At the GGA-PBEsol level, In2Ga2As3N [Fmm2] shows an energy of mixing from InGaN2 and InGaAs2 in the P-4m2 structure of 87.60 meV/atom.